DFT results

Compound, Space group, Theory, Formation energy per atom [eV/atom]
KAuO2, I41/a, r2SCAN meta-GGA, -0.8
Ti6O3Te4I2, Immm, r2SCAN+D4, -1.7